At the DFT-r2SCAN level, trigonal PtCu2 (11-20) (P-3m1, no. 164) (4.0 Å thick layer) shows a mean nearest-neighbour distance of 2.500 Å, a distance between the top and bottom atomic planes of the slab of 2.637 Å and a minimum distance between any two atoms of 2.349 Å. According to DFT-r2SCAN, tetragonal TaRu2 (001) (I4_1/amd, no. 141) (18.0 Å thick layer) has a surface formation energy of 2.87 J/m2.